DFT results

tetragonal KCaBN₂ (space group I4̄m2) | GGA-PBEsol | enthalpy of formation: -0.75 eV/atom